First-principles data

crystal & case & method & remark & C_Q (e²qQ/h) of ¹⁷O [MHz] & quadrupolar asymmetry \\
\hline
a-InGaZnO$_4$ & O atom (bonded to 1 In, 1 Ga and 2 Zn; 3.32 Å from the defect) at an O vacancy holding one H (charge -1; as H on metal; the missing O was bonded to 1 In, 1 Ga and 1 Zn; nearest metals Ga at 1.8 Å, Zn at 2.1 Å, In at 2.6 Å, Zn at 2.7 Å and Zn at 3.3 Å) & r2SCAN & such values missed their lab check; a learned potential made the glass; it may ionize in a larger cell; metals trap two of the electrons, and in HSE06 such forms are almost never as stable as charge +1; includes a lasting rearrangement of the glass; the sign means little, as η is near 1 & -1.51 & 0.91 \\